Calculated properties

- BaPdAgIn in R3m: r2SCAN meta-GGA energy width ΔE of the hyperbolic window 0.00 eV, mean interband ε″ (800–2500 nm) 21